Computed values

WMo2VTe8 (P-6m2)
functional: PBEsol+DMFT
maximum long-time d-shell magnetic moment in the paramagnetic phase: 0.771 μ_B
maximum instantaneous local moment of a d shell: 2.007 μ_B

γ-tungsten trioxide, As on the W site (AsW) (site 2 of 2), substitution level 1/8
functional: DFT (PBEsol)
remark: doubtful
net spin magnetic moment per cell: 0.333 μ_B
maximum atom-resolved spin moment: 0.033 μ_B

Sc6ZrS8 (Fm-3m), neutral Zr-on-S antisite defect (ZrS) (5-fold site), pure-element reservoirs, 30-atom supercell
functional: PET-OMAD-S (machine-learned potential)
E_form: 3.07 eV

Ca2Pd6Sb (C2/m), Co on the Pd site (CoPd) (10-fold site), substitution level 1/24
functional: DFT (PBEsol)
density of states within about 0.4 eV of the Fermi energy: 0.528 states/eV per atom
near-EF spin polarization: -9.77 %
net spin magnetic moment per cell: 1.33 μ_B
maximum atom-resolved spin moment: 1.362 μ_B

Mo4AlS8 (I-4m2), (001) surface, 9.7 Å film
functional: r2SCAN meta-GGA
CBM depth below vacuum: 5.13 eV

CaTaGe (101) surface (P4/nmm), film thickness 14.3 Å
functional: DFT-LDA
work function Φ: 2.81 eV

Co2AlSiGe2 (P-4m2)
functional: HSE06 hybrid DFT
calculated E_gap: 0.00 eV

LiRaFeF6 (11-20) surface (P312), film thickness 10.6 Å
functional: r2SCAN+rVV10
CBM depth below vacuum: 4.95 eV

UCuSb2 (P4/nmm)
functional: SevenNet-l3i5 (machine-learned potential)
atomic volume: 22.3 Å^3/atom

CuGaSn (R-3m), (10-11) surface, 11.0 Å film
functional: r2SCAN+rVV10
surface energy per unit area: 1.02 J m⁻²

Y2Sc2GaN5 (R-3m), Pb on the Sc site (PbSc), substitution level 1/6
functional: HSE06 hybrid DFT
calculated widest band gap in the vicinity of the Fermi level: 0.911 eV
calculated occupied-unoccupied gap: 0.000 eV

CoNi2Te2 (010) surface (Ibam), film thickness 10.4 Å
functional: HISS
remark: doubtful: it includes the strain energy of another functional's geometry
surface energy per unit area: 0.37 J m⁻²